1. stibnite Sb2S3 (Pnma), B on Sb's site, on the 4c site with 6 S neighbours at a mean 2.84 Å: r2SCAN+rVV10 boron Bader net charge at a total defect charge of 0 1.73 e, boron Bader net charge at a total defect charge of -2 1.75 e